DFT results

GeSi5P7N in Pm by PET-OMat-S (machine-learned potential) (remark: doubtful: the cell and its end members may not have kept one structure) -> enthalpy of mixing ΔH_mix from the Pm end members GeSi5N8 and GeSi5P8 -109.9 meV atom⁻¹